Relaxed structures from a DFT study of these cases:
- interstitial B in Pd2Si (P-62m)
- a neutral Pd vacancy in Pd2Si (P-62m); the lowest of the inequivalent Pd sites
- B trapped at a vacancy of Pd in Pd2Si (P-62m); the lowest of the inequivalent Pd sites, B next to 2 Si and 4 Pd
- a neutral Si vacancy in Pd2Si (P-62m); the lowest of the inequivalent Si sites
- B trapped at a vacancy of Si in Pd2Si (P-62m); the lowest of the inequivalent Si sites
- B migration by the interstitial mechanism in Pd2Si (P-62m)

They can include metastable forms, forms that only their symmetry keeps from distorting, and reference structures, such as a clean host or a free molecule. Many lattices were held, and may come from another functional. Learned potentials proposed many of the starting structures, and made any amorphous part.

A supercell (1 B, 72 Pd and 35 Si atoms), relaxed in r2SCAN:
108
Lattice="0 -11.2138 0 -9.7114 -5.6069 0 0 0 -14.034" pbc="T T T"
Si -9.704 -13.043 -14.013
Pd -1.711 -11.225 -13.999
Pd -5.631 -9.729 -13.999
Si -3.239 -9.346 -14
Si -6.514 -7.487 -14.017
Pd -2.376 -7.084 -13.999
Si -3.21 -1.896 -14.019
B -9.71 -9.344 -13.346
Pd -7.801 -13.365 -12.324
Si -6.524 -11.217 -12.305
Pd -3.936 -11.242 -12.288
Pd -1.243 -8.998 -12.285
Pd -4.532 -7.795 -12.285
Pd -7.187 -5.676 -12.327
Si -9.685 -5.65 -12.306
Si -3.215 -5.564 -12.305
Pd -4.43 -3.38 -12.328
Pd -7.763 -9.001 -12.233
Pd -0.678 -5.584 -12.234
Pd -1.265 -2.229 -12.236
Pd -8.835 -15.346 -10.559
Pd -5.636 -12.715 -10.56
Si -3.237 -9.346 -10.556
Pd -4.956 -5.585 -10.56
Si -6.475 -3.739 -10.551
Si -3.246 -13.077 -10.509
Pd -8.192 -11.213 -10.488
Pd -1.71 -11.204 -10.542
Pd -5.61 -9.743 -10.54
Si -6.466 -7.473 -10.511
Si -0.002 -7.484 -10.509
Pd -8.855 -7.094 -10.49
Pd -2.394 -7.093 -10.54
Pd -2.382 -4.123 -10.488
Si -0.001 -3.739 -10.401
Pd -7.736 -13.437 -8.777
Si -6.456 -11.226 -8.772
Pd -3.927 -11.24 -8.787
Si -0.001 -11.194 -8.773
Pd -7.703 -8.995 -8.751
Pd -1.243 -8.989 -8.788
Pd -4.54 -7.8 -8.786
Pd -7.157 -5.585 -8.777
Si -3.259 -5.618 -8.771
Pd -0.703 -5.634 -8.751
Pd -4.531 -3.402 -8.774
Pd -1.297 -2.181 -8.753
Pd -8.842 -15.334 -7.018
Pd -5.622 -12.713 -7.016
Pd -8.184 -11.219 -7.019
Pd -1.714 -11.185 -7.012
Pd -5.593 -9.748 -7.011
Si -3.237 -9.346 -7.012
Si -6.477 -7.483 -7.01
Si -0.004 -7.472 -7.013
Pd -8.856 -7.086 -7.018
Pd -2.407 -7.107 -7.013
Pd -4.964 -5.599 -7.015
Pd -2.39 -4.126 -7.018
Si -6.474 -3.739 -7.014
Si -0.001 -3.738 -6.955
Si -3.233 -1.866 -7.009
Si -9.694 -16.805 -5.257
Pd -3.93 -11.281 -5.264
Si -6.471 -11.24 -5.257
Pd -7.72 -8.99 -5.279
Pd -1.21 -8.974 -5.265
Pd -4.565 -7.779 -5.265
Si -3.261 -5.598 -5.258
Pd -0.69 -5.631 -5.279
Pd -1.305 -2.192 -5.278
Pd -7.743 -13.425 -5.237
Pd -7.165 -5.596 -5.236
Pd -4.515 -3.401 -5.234
Si -3.237 -13.081 -3.534
Pd -8.183 -11.176 -3.519
Pd -1.713 -11.169 -3.547
Pd -5.582 -9.756 -3.549
Si -3.239 -9.345 -3.535
Si -6.476 -7.479 -3.542
Si -0.004 -7.476 -3.539
Pd -8.894 -7.105 -3.519
Pd -2.421 -7.111 -3.549
Pd -2.353 -4.151 -3.517
Pd -8.836 -15.333 -3.44
Pd -5.625 -12.718 -3.438
Pd -4.967 -5.595 -3.442
Si -6.475 -3.738 -3.441
Si -0.002 -3.737 -3.308
Pd -7.592 -8.906 -1.83
Pd -0.679 -5.795 -1.828
Pd -1.438 -2.125 -1.83
Pd -7.838 -13.314 -1.693
Si -6.501 -11.165 -1.727
Pd -3.917 -11.159 -1.736
Pd -1.315 -9.019 -1.738
Pd -4.477 -7.848 -1.739
Pd -7.213 -5.731 -1.694
Si -3.185 -5.613 -1.728
Pd -4.378 -3.38 -1.694
Si -0.031 -0.045 -1.728
Si -6.475 -3.739 -0.071
Pd -8.85 -15.344 -0.016
Pd -5.629 -12.702 -0.018
Pd -8.333 -11.003 -0.005
Pd -8.965 -7.322 -0.008
Pd -4.95 -5.6 -0.015
Pd -2.129 -4.107 -0.01
